DFT results

We ran PBEsol on ordered PbS<sub>0.5</sub>Se<sub>0.5</sub> (P3m1) and found that its ρ is 6.558 g/cm³, its mean distance to the closest neighbouring atom is 2.909 Å, its lattice constant a is 5.037 Å, its length of lattice vector c is 6.054 Å and its average distance from the Pb site to its 4 nearest neighbors is 2.921 Å. When AlTa (P4/mmm) is calculated with PBE, the ρ is 10.26 g/cm³, the mean distance to the closest neighbouring atom is 2.829 Å, the lattice constant a is 2.829 Å, the length of lattice vector c is 4.204 Å and the average distance from the Ta site to its 12 nearest neighbors is 2.877 Å. When Sn<sub>2</sub>Ag<sub>3</sub>Pd<sub>3</sub> (Pmm2) is calculated with PBEsol, the ρ is 10.91 g/cm³, the mean distance to the closest neighbouring atom is 2.806 Å, the lattice constant a is 4.652 Å, the b lattice parameter is 5.816 Å, the length of lattice vector c is 4.951 Å and the average distance from the Ag site to its 12 nearest neighbors is 2.878 Å. When GaIn3As4 (R3m) is calculated with PBE, the ρ is 5.264 g/cm³, the mean distance to the closest neighbouring atom is 2.605 Å, the lattice constant a is 4.301 Å, the length of lattice vector c is 42.17 Å and the average distance from the In site to its 4 nearest neighbors is 2.658 Å. We ran PBE on Sn<sub>2</sub>Cu<sub>3</sub>Rh<sub>3</sub> (R-3m) and found that its ρ is 9.998 g/cm³, its mean distance to the closest neighbouring atom is 2.637 Å, its lattice constant a is 4.439 Å, its length of lattice vector c is 21.51 Å and its average distance from the Sn site to its 14 nearest neighbors is 2.890 Å. When ordered Na<sub>0.5</sub>Li<sub>0.5</sub>S (P-6m2) is calculated with PBE, the ρ is 1.974 g/cm³, the mean distance to the closest neighbouring atom is 2.472 Å, the lattice constant a is 4.269 Å and the length of lattice vector c is 20.05 Å. When PdFe<sub>3</sub>N (Pm-3m) is calculated with PBE, the ρ is 8.341 g/cm³, the mean distance to the closest neighbouring atom is 2.088 Å, the lattice constant a is 3.856 Å and the average distance from the Fe site to its 2 nearest neighbors is 1.928 Å. Measurements on it find a = 3.866 Å (perovskite-like, M on 1a corner site). We ran PBE on Sn2SbI (P4/mmm) and found that its ρ is 5.988 g/cm³, its mean distance to the closest neighbouring atom is 3.190 Å, its lattice constant a is 4.596 Å, its length of lattice vector c is 6.380 Å and its average distance from the Sn site to its 6 nearest neighbors is 3.230 Å.